Computed values

[r²SCAN] triclinic CaMg3O12Te4 (No. 2): formation energy = -1.9 eV/atom
[r²SCAN+rVV10] tetragonal As2TbY (No. 123): formation energy = -1.8 eV/atom
[r²SCAN] tetragonal O15Sr3Ta5 (No. 127): formation energy = -3.2 eV/atom
[r²SCAN] orthorhombic AlAsSZn (No. 29): formation energy = -0.8 eV/atom
[r²SCAN] trigonal Mg2NNaZr2 (No. 164): formation energy = -0.6 eV/atom
[r²SCAN+rVV10] trigonal As4GeTe7 (No. 164): formation energy = 0.0 eV/atom
[r²SCAN] cubic Ac3Al3O12Y2 (No. 230): formation energy = -3.6 eV/atom
[r²SCAN] orthorhombic ordered Mg0.3Zn0.7F2 (No. 65): formation energy = -3.0 eV/atom